DFT results

compound; space group; system; method; remark; result
hydroxylated monoclinic HfO2(-111), with 2.3 terminal OH and 2.3 bridging OH per nm²; -; "C atom (bonded to 3 H and N; one of 6 alike) of intact adsorbed HfCp(NMe2)3, coverage 0.76 per nm²"; HSE06 ΔSCF on r2SCAN+rVV10 geometries; not checked against measurements; binding-energy shift of the C 1s photoelectron line from that of C with 3 H and one N as bonded neighbours in the gaseous HfCp(NMe2)3 precursor -0.20 eV
OH-terminated amorphous SiO2 (4.1 OH nm⁻²); -; "C atom (in C4H12NSi; bonded to 2 H, N and C; one of 2 alike) of the adsorbed product of the step O-H* + SiH2(NEt2)2 → O-SiH2(NEt2)* + HNEt2, adsorbed at an areal density of 0.69/nm²"; PBEsol ΔSCF on r2SCAN+rVV10 geometries; "not checked against measurements; one small patch, and a learned potential made the glass; the surface is metastable, as it has a lower form; the product may have lower forms"; C 1s binding energy shift relative to the C bonded to 2 H, N and C in SiH2(NEt2)2 vapor -0.08 eV
adsorbate-free Ru (0001) facet; -; C atom (bonded to 2 H and 2 C) of intact adsorbed Si(nPr)(OMe)3, adsorbed at an areal density of 0.63/nm²; PBEsol ΔSCF on r2SCAN+rVV10 geometries; not checked against measurements; core-level C 1s binding-energy shift (relative to C bonded to 2 H and 2 C in gaseous Si(nPr)(OMe)3, after adding the adsorbate-free surface's work function) -0.68 eV
monoclinic HfO2(001) between Ti3AlC(001) electrodes; -; "C atom (bonded to 5 Ti at 2.00 to 2.11 Å; 2.0 Å from the defect's centre; 2.2 Å into the electrode from the electrode's other outer plane) at a Ti vacancy (4.1 Å into the electrode from the electrode's outer plane) in a stack"; r2SCAN ΔSCF; "atoms' shifts narrowly missed their lab check; one small model of the interface; the stack's own moments are left out"; C 1s CLS vs. the same atom with the defect absent -0.39 eV
hydroxylated (-111) face of monoclinic-phase ZrO2 bearing 4.5 bridging OH groups per square nanometer; -; "C atom (bonded to H and 2 C; one of 4 alike) of intact adsorbed benzotriazole, adsorbed at an areal density of 0.75/nm²"; r2SCAN ΔSCF on r2SCAN+rVV10 geometries; "not checked against measurements; at best metastable, as a reacted form is lower; a bond of the surface opens"; "core-level C 1s binding-energy shift (relative to C bonded to H and 2 C in gaseous benzotriazole, a mean over 4 such atoms) -0.61 eV; initial-state part of the C 1s shift (relative to C bonded to H and 2 C in gaseous benzotriazole, a mean over 4 such atoms) 0.29 eV; final-state (screening) part of the C 1s shift (relative to C bonded to H and 2 C in gaseous benzotriazole, a mean over 4 such atoms) -0.90 eV"
bare a-Al2O3 surface; -; "C atom (in CH3; bonded to 3 H, and to Al of the surface) of reacted SiMe3(NMe2) (split into C4H12NSi (on Al and O) and CH3 (on Al)), adsorbed at an areal density of 0.90/nm²"; PBEsol ΔSCF on r2SCAN+rVV10 geometries; "not checked against measurements; one small patch, and a learned potential made the glass; other products may be lower"; C 1s core-electron binding energy (CEBE) relative to that of C with 3 H and one Si as bonded neighbours in the free Me3SiNMe2 molecule -0.67 eV
bare (100)-oriented germanium surface with asymmetric dimers in a primitive (2×2) pattern; -; "C atom (bonded to H and 2 C; C-C 1.36 to 1.48 Å) of intact adsorbed Pt(MeCp)Me3, adsorbed at an areal density of 0.78/nm²"; r2SCAN ΔSCF on r2SCAN+rVV10 geometries; "not checked against measurements; partly dissociated, with a bond stretched by over 18%; at best metastable, as a reacted form is lower; less sure, as electrons probably drifted into a level that the hole pulls down"; "core-level C 1s binding-energy shift (relative to C bonded to H, 2 C and Pt in gaseous Pt(MeCp)Me3, 1.43, 1.43 and 2.33 Å from its heavy neighbours) -1.13 eV; final-state (screening) part of the C 1s shift (relative to C bonded to H, 2 C and Pt in gaseous Pt(MeCp)Me3, 1.43, 1.43 and 2.33 Å from its heavy neighbours) -1.76 eV"
adsorbate-free Mo (110) facet; -; "C atom (bonded to 2 H, N and C; one of 2 alike) of intact adsorbed HNEt2, adsorbed at an areal density of 0.89/nm²"; RPBE ΔSCF on r2SCAN+rVV10 geometries; not checked against measurements; core-level C 1s binding-energy shift (relative to C bonded to 2 H, N and C in gaseous HNEt2, after adding the adsorbate-free surface's work function) -0.73 eV
bare CoSi2(111), ending in a Si-Co-Si trilayer; -; "C atom (in C8H21N2Si; bonded to 2 H, N and C; one of 4 alike) of reacted SiH2(NEt2)2 (split into C8H21N2Si (on Co and Si) and H (on Co)), coverage 0.91 per nm²"; RPBE ΔSCF on r2SCAN+rVV10 geometries; "not checked against measurements; other products may be lower"; core-level C 1s binding-energy shift (relative to C bonded to 2 H, N and C in gaseous SiH2(NEt2)2, after adding the adsorbate-free surface's work function) -0.08 eV
adsorbate-free Rh (111) facet; -; "C atom (in C5H7O2; bonded to O and 2 C, and to Rh of the surface; one of 2 alike) of the adsorbed product of the step Cu(acac)2 → Cu(acac)* + acac*, adsorbed at an areal density of 1.01/nm²"; PBEsol ΔSCF on r2SCAN+rVV10 geometries; "not checked against measurements; the product may have lower forms"; C 1s BE shift from C with 4 bonded H neighbors in CH4 vapor (WF of the adsorbate-free surface added) -0.40 eV
adsorbate-free Cu (111) facet; -; C atom (bonded to 3 H and Si) of intact adsorbed SiMe(NMe2)3, adsorbed at an areal density of 1.14/nm²; RPBE ΔSCF on r2SCAN+rVV10 geometries; "not checked against measurements; the hole is probably overscreened in this small cell"; core-level C 1s binding-energy shift (relative to C bonded to 3 H and Si in gaseous SiMe(NMe2)3, after adding the adsorbate-free surface's work function) -0.14 eV
adsorbate-free β-Si3N4(0001); -; "C atom (bonded to 3 H and C; C-C 1.54 Å; one of 3 alike) of intact adsorbed W(NtBu)2(NMe2)2, adsorbed at an areal density of 0.67/nm²"; HSE06 ΔSCF on r2SCAN+rVV10 geometries; "not checked against measurements; the surface is metastable, as it has a lower form; partly dissociated, with a bond stretched by over 18%"; core-level C 1s binding-energy shift (relative to C bonded to 3 H and C in gaseous W(NtBu)2(NMe2)2) 1.15 eV
OH-covered β-Ga2O3(010) (terminal hydroxyl density 5.8 nm⁻², bridging hydroxyl density 5.8 nm⁻²); -; "C atom (in C8H26HfN4; bonded to 3 H and N; one of 8 alike) of reacted Hf(NMe2)4 (turned into C8H26HfN4 (with H2 from the slab, on O)), adsorbed at an areal density of 0.73/nm²"; PBEsol ΔSCF on r2SCAN+rVV10 geometries; "not checked against measurements; other products may be lower"; C 1s CLS referenced to C bonded to 3 H and N in free Hf(NMe2)4, average of 8 like atoms -0.13 eV
model 4 of a 4H-SiC slab with SiO2-covered polar surfaces; -; "C atom (bonded to 3 Si at 1.88 to 1.91 Å and 1 P at 1.89 Å; bonded to the added P; 1.3 Å into the 4H-SiC from the interface at the Si face (0001) of 4H-SiC) at a C dangling bond (backed by three C, a C on a Si site of the top layer) with P in place of the C (charge 0; 0.6 Å into the 4H-SiC from the interface at the Si face (0001) of 4H-SiC) in a stack"; r2SCAN ΔSCF on HSE06 geometries; "atoms' shifts narrowly missed their lab check; one small model of the interface"; C 1s XPS peak shift toward higher binding energy relative to the mean line inside defect-free 4H-SiC 0.42 eV
4H-SiC; P63mc, #186; Sc–vacancy defect pair (Sc(Si)–V(C)), 4H polytype, charge +1, on the C site with 4 Si at 1.88 to 1.90 Å and the Si site with 4 C at 1.88 to 1.89 Å, atom: C with 3 Si at 1.84 to 1.85 Å and 1 Sc at 2.17 Å, 2.2 Å from the defect; HSE06 ΔSCF on r2SCAN geometries; such values missed their lab check; "C 1s core-level shift relative to the same site in the perfect crystal -0.57 eV; ΔE_B(C 1s) relative to the perfect-crystal C site average -0.55 eV"
adsorbate-free W (110) facet; -; "C atom (in C8H13Pt; bonded to H, 2 C and Pt) of reacted Pt(MeCp)Me3 (split into C8H13Pt (on W) and CH3 (on W)), adsorbed at an areal density of 0.88/nm²"; RPBE ΔSCF on r2SCAN+rVV10 geometries; "not checked against measurements; other products may be lower"; core-level C 1s binding-energy shift (relative to C bonded to H, 2 C and Pt in gaseous Pt(MeCp)Me3, C-C 1.43 Å, C-Pt 2.33 Å, after adding the adsorbate-free surface's work function) -0.88 eV